Simulation summary

With DFT-LDA, we obtain for tetragonal Ag3BiTe4 (I-42m) a V/N of 31.4 Å3/atom.

Calculations on monoclinic MgAs2O6 (C2/m) with PBEsol+U yield a V/N of 12.4 Å3/atom.

With PET-OMat-S (machine-learned potential), we obtain for ScZrFeCo (P4mm) a V/N of 15.6 Å3/atom.

Calculations on orthorhombic Pt5Ni (Amm2) with r²SCAN (remark: doubtful) yield a V/N of 14.8 Å3/atom.